First-principles data

Formula, System, Functional, Remark, Segregation energy from a substitutional site in bulk IrAl (negative if bound) (most stable site) [eV]
Σ3 (112)[1-10] symmetric tilt CSL boundary in CsCl-type IrAl with Ir substituted by Sn, one solute atom per 0.88 nm², RPBE, not checked against measurements, -1.44